Simulation summary

When an isolated sheet of tetragonal OTeZr (space group #129) (layer count 2) is calculated with r²SCAN+rVV10, the energy of cleavage is 0.37 J/m². We ran HSE12s on Zr on the Hf site (Zr_Hf) in tetragonal Hf₂RuTa (space group #123) (1 out of 16) and found that its D(E) averaged from about 0.4 eV below to about 0.4 eV above EF is 0.678 states/eV per atom. When the (100) face of tetragonal Ag₂Bi₂Sr (space group #129) (7.1 Å thick layer) is calculated with LDA (remark: doubtful: it includes the strain energy of another functional's geometry), the surface energy γ is 0.73 J/m². We ran PBEsol on Fe5Pt4Pd (space group P2/m) and found that its a is 4.590 Å, its b-axis lattice constant is 2.676 Å, its length of lattice vector c is 10.96 Å, its mass per unit volume is 14.49 g/cc, its mean nearest-neighbour (NN) spacing is 2.649 Å and its lattice angle β of the conventional cell is 97.06 deg. When Br on the Cl site (Br_Cl) in monoclinic Cl₂H₄O₂V (space group #12) (1 out of 10) is calculated with PBEsol (remark: not the ground state), the ΔE_sub is 0.44 eV. We ran r²SCAN on the (001) surface of Ti2Rh (space group Cmcm) (6.5 Å film) and found that its surface energy γ is 2.09 J/m². When an isolated sheet of hexagonal VSe₂ (vanadium diselenide) (space group #187) (1-layer slab) is calculated with SCAN+rVV10, the valence band maximum below the vacuum level is 5.90 eV. We ran HSE06 on Ni substituting for Cu in BaCuSn (space group P63/mmc) (1 in 8) and found that its D(E) averaged from about 0.4 eV below to about 0.4 eV above EF is 0.611 states/eV per atom. We ran HSE06 on monoclinic Br₂I₄NbRb₂ (space group #12) and found that its D(E) averaged from about 0.4 eV below to about 0.4 eV above EF is 0.323 states/eV per atom. When the (100) surface of BeCdSe2 (space group Pmn21) (5.8 Å film) is calculated with r²SCAN, the calculated minimum vertical band gap is 2.576 eV. When the (100) face of tetragonal AgLuTe₂ (space group #113) (10.3 Å thick layer) is calculated with r²SCAN, the valence band maximum below the vacuum level is 5.53 eV. When Cd4OSe2S (space group Pc) is calculated with BEEF-vdW, the calculated E_gap is 0.43 eV. When a neutral Ti vacancy in HfTiSb (space group P4/nmm) (24-atom cell) is calculated with r²SCAN, the D(E) averaged from about 0.4 eV below to about 0.4 eV above EF is 0.644 states/eV per atom. We ran LDA on a neutral Si-on-Ni antisite (next to 1 Si and 7 V) in V3CoNi2Si3 (space group P3m1) (36-atom cell) and found that its D(E) averaged from about 0.4 eV below to about 0.4 eV above EF is 0.758 states/eV per atom. When a sheet of ThOPo (space group P4/nmm) (2 layers) is calculated with HISS, the calculated E_gap is 1.54 eV. When Fe substituting for Co in CuCoSnS4 (space group Imma) (1 in 4) is calculated with r²SCAN, the ΔE_sub is 0.33 eV. When Zn substituting for Mn in MnFe4 (space group R-3m) (1 in 7) is calculated with r²SCAN (remark: doubtful: the cell isn't fully relaxed), the D(E) averaged from about 0.4 eV below to about 0.4 eV above EF is 0.861 states/eV per atom, the spin polarization ratio near the Fermi energy is -45.15 %, the cell spin magnetic moment is 93.14 Bohr magnetons and the largest atomic spin magnetic moment is 3.244 Bohr magnetons. When the (101̄0) face of kotulskite (palladium monotelluride) (14.4 Å thick layer) is calculated with SOGGA, the calculated E_gap is 0.00 eV. As measured, bulk PdTe (NiAs type, P63/mmc) has a band gap of 0 eV (a metal, no gap). We ran PBEsol on Nb4Ru5Co (space group C2/m) and found that its D(E) averaged from about 0.2 eV below to about 0.2 eV above EF is 0.606 states/eV per atom, its G_VRH is 96.18 GPa, its polycrystalline Young's modulus (Hill) is 256.9 GPa, its Poisson's ratio νH in the Hill approximation is 0.335, its longitudinal sound speed in the polycrystalline material is 6.074 km s⁻¹ and its transverse elastic wave velocity in the polycrystal is 3.023 km s⁻¹. When CoCu2In3 (space group C2/m) is calculated with N12, the D(E) averaged from about 0.4 eV below to about 0.4 eV above EF is 0.412 states/eV per atom. We ran HSE06 on a neutral vacancy on the Sb sublattice (V_Sb) (site 2 of 3) in tetragonal Sb₄Y₂Zn (space group #115) (28-site supercell, all Δμ = 0 relative to the elemental phases) (remark: doubtful: it includes the strain energy of another functional's geometry) and found that its ΔEf is 0.99 eV. When orthorhombic Sn₇Y₃ (space group #65) is calculated with PBEsol, the D(E) averaged from about 0.2 eV below to about 0.2 eV above EF is 0.384 states/eV per atom. We ran r²SCAN on Ni on the Au site (Ni_Au) in hexagonal AuPSr (space group #194) (1 out of 8) and found that its calculated E_LUMO − E_HOMO is 0.000 eV. We ran PBEsol on Ti on the Mg site (Ti_Mg) in trirutile Bi₂MgO₆ (1 out of 4) and found that its ΔE_sub is -2.98 eV. When a neutral Sc-on-Ir antisite defect (Sc_Ir) in tetragonal IrO₆Sc₂ (space group #136) (36-site supercell, all Δμ = 0 relative to the elemental phases) is calculated with PBEsol, the ΔEf is -4.54 eV. When orthorhombic MgSnZn (space group #36) is calculated with LDA (remark: doubtful), the D(E) averaged from about 0.4 eV below to about 0.4 eV above EF is 0.267 states/eV per atom. When Be on the Ni site (Be_Ni) in gamma-nickel orthosilicate (Be doping level: 12.5%) is calculated with PBEsol, the cell spin magnetic moment is 14 Bohr magnetons and the largest atomic spin magnetic moment is 1.573 Bohr magnetons. We ran PBEsol on monoclinic Ge₂PbSe₂Te (space group #8) (remark: doubtful) and found that its orientationally averaged effective hole mass (harmonic average) is 0.198 m_0. When Ca2Nb4IrPt3 (space group Amm2) is calculated with r²SCAN (remark: doubtful: it relaxed to a cell whose proportions differ from the given one's by over 8%), the longitudinal sound speed in the polycrystalline material is 4.565 km s⁻¹, the transverse elastic wave velocity in the polycrystal is 2.236 km s⁻¹ and the Debye temperature from elastic wave velocities is 270.3 K. We ran PBEsol on cubic GaLiPtZr (space group #216) (remark: without LO-TO splitting) and found that its highest-frequency Γ mode without LO–TO splitting is 389 cm⁻¹. We ran optB86b-vdW on Bi on the Te site (Bi_Te) in tetragonal HKRb₂Te (space group #123) (1 out of 8) and found that its cell spin magnetic moment is 0.999 Bohr magnetons. When monoclinic SnS (tin monosulfide) (space group #11) is calculated with r²SCAN+rVV10, the absorption edge at α = 10 μm⁻¹ is 1.356 eV, the reflectivity at 589 nm is 46.76 %, the refractive index at 589 nm is 4.708, the optical constant k at λ = 589 nm is 1.670, the refractive index at 193 nm is 1.285 and the optical constant k at λ = 193 nm is 2.128. Experiment gives SnS (orthorhombic) a refractive index of 3.6 (single crystal, infrared, extrapolated to zero wavelength, excluding lattice and free-carrier parts, infrared reflection).